At the r²SCAN level, MgAgAs-type PrPtBi (remark: 4f moments left out) shows a total magnetic moment per atom of 0.00 μB/atom.

At the r²SCAN+U level, rhombohedral Na3Cr5O8 [R-3m, rhombohedral] (remark: the magnetic order is undecided) shows a total magnetic moment per atom of 0.00 μB/atom.

At the PBE level, monoclinic Y2ScVO6 [P21/c, monoclinic] shows a total magnetic moment per atom of 0.00 μB/atom.

At the r²SCAN level, YScPd [Pnma] shows a total magnetic moment per atom of 0.00 μB/atom.